Simulation summary

compound, system, method, remark, result
gaseous Ga(NH2)(NHtBu)2, name: amidobis(tert-butylamido)gallium, G0W0@ωB97X-D3(BJ)//ωB97X-D3(BJ), not checked against measurements, "vertical ionization energy from occupied level 20 (counted from the HOMO, degenerate levels as one) 23.6 eV; vertical ionization energy from occupied level 21 (counted from the HOMO, degenerate levels as one) 25.1 eV; vertical ionization energy from occupied level 22 (counted from the HOMO, degenerate levels as one) 25.4 eV; vertical ionization energy from occupied level 23 (counted from the HOMO, degenerate levels as one) 25.4 eV; vertical ionization energy from occupied level 24 (counted from the HOMO, degenerate levels as one) 26.3 eV; vertical ionization energy from occupied level 25 (counted from the HOMO, degenerate levels as one) 27.0 eV"
gaseous P(OH)(OiPr)2, name: hydroxydiisopropoxyphosphine, G0W0@ωB97X-D3(BJ)//ωB97X-D3(BJ), not checked against measurements, "vertical ionization energy from occupied level 20 (counted from the HOMO, degenerate levels as one) 20.7 eV; vertical ionization energy from occupied level 21 (counted from the HOMO, degenerate levels as one) 22.6 eV; vertical ionization energy from occupied level 22 (counted from the HOMO, degenerate levels as one) 24.9 eV; vertical ionization energy from occupied level 23 (counted from the HOMO, degenerate levels as one) 31.2 eV; vertical ionization energy from occupied level 24 (counted from the HOMO, degenerate levels as one) 32.6 eV"
gaseous AlF3(py), name: trifluoro(pyridine)aluminium, G0W0@ωB97X-D3(BJ)//ωB97X-D3(BJ), not checked against measurements, "vertical ionization energy from occupied level 20 (counted from the HOMO, degenerate levels as one) 30.9 eV; vertical ionization energy from occupied level 21 (counted from the HOMO, degenerate levels as one) 35.2 eV"
gaseous InCl2(StBu), name: (tert-butanethiolato)dichloroindium, G0W0@ωB97X-D3(BJ)//ωB97X-D3(BJ), not checked against measurements, "vertical ionization energy from occupied level 20 (counted from the HOMO, degenerate levels as one) 26.0 eV; vertical ionization energy from occupied level 21 (counted from the HOMO, degenerate levels as one) 26.4 eV"
gaseous Si(OMe)3(OiPr), name: isopropoxytrimethoxysilane, G0W0@ωB97X-D3(BJ)//ωB97X-D3(BJ), not checked against measurements, "vertical ionization energy from occupied level 20 (counted from the HOMO, degenerate levels as one) 22.5 eV; vertical ionization energy from occupied level 21 (counted from the HOMO, degenerate levels as one) 22.5 eV; vertical ionization energy from occupied level 22 (counted from the HOMO, degenerate levels as one) 24.7 eV; vertical ionization energy from occupied level 23 (counted from the HOMO, degenerate levels as one) 30.9 eV; vertical ionization energy from occupied level 24 (counted from the HOMO, degenerate levels as one) 31.9 eV"
gaseous Zn(CH2Ph)Cl, name: (benzyl)chlorozinc, G0W0@ωB97X-D3(BJ)//ωB97X-D3(BJ), not checked against measurements, "vertical ionization energy from occupied level 20 (counted from the HOMO, degenerate levels as one) 24.2 eV; vertical ionization energy from occupied level 21 (counted from the HOMO, degenerate levels as one) 24.3 eV; vertical ionization energy from occupied level 22 (counted from the HOMO, degenerate levels as one) 26.5 eV"
gaseous SbCl3(NMe3), name: trichloro(trimethylamine)antimony, G0W0@ωB97X-D3(BJ)//ωB97X-D3(BJ), not checked against measurements, "vertical ionization energy from occupied level 20 (counted from the HOMO, degenerate levels as one) 25.3 eV; vertical ionization energy from occupied level 21 (counted from the HOMO, degenerate levels as one) 29.6 eV"
gaseous SnF4(py), name: tetrafluoro(pyridine)tin, G0W0@ωB97X-D3(BJ)//ωB97X-D3(BJ), not checked against measurements, "vertical ionization energy from occupied level 20 (counted from the HOMO, degenerate levels as one) 26.7 eV; vertical ionization energy from occupied level 21 (counted from the HOMO, degenerate levels as one) 30.9 eV; vertical ionization energy from occupied level 22 (counted from the HOMO, degenerate levels as one) 35.0 eV; vertical ionization energy from occupied level 23 (counted from the HOMO, degenerate levels as one) 35.7 eV"